Calculations on an O vacancy with added H and F near the interface of amorphous Al2O3 on amorphous SiO2 (0.6 Å into the amorphous Al2O3 from interface 1) with r²SCAN (remark: one site in one model; not checked against measurements) yield a H + F binding energy vs. free atoms, positive when bound, at fixed charge state 0 of 8.04 eV, a binding energy w.r.t. gas-phase H and F atoms, one of each (positive when bound), mid-gap Fermi level of a-Al2O3 of 8.04 eV and a binding energy of one H and one F atom with respect to free atoms, positive for bound, Fermi level at the amorphous Al2O3 conduction-band edge of 8.04 eV.
With HISS, we obtain for an N vacancy with added H and F near the interface of Al2O3 on GaN(0001) (1.5 Å from the Al2O3/Ga-face GaN(0001) interface (interface 1), on the GaN side) (remark: one site in one model; includes a wider rearrangement of the stack; an unsure charge correction; not checked against measurements) a H + F binding energy vs. free atoms, positive when bound, at fixed charge state -3 of 7.81 eV.
Calculations on an O vacancy with added H and F near the interface of orthorhombic Hf0.5Zr0.5O2(100) on amorphous SiO2 (0.7 Å from interface 1, on the orthorhombic Hf0.5Zr0.5O2 side) with HISS (remark: one site in one model; not checked against measurements) yield a H + F binding energy vs. free atoms, positive when bound, at fixed charge state +1 of 7.42 eV and a binding energy (positive if bound) relative to a free H atom and a free F atom (Fermi level at the CBM of orthorhombic Hf0.5Zr0.5O2) of 10.09 eV.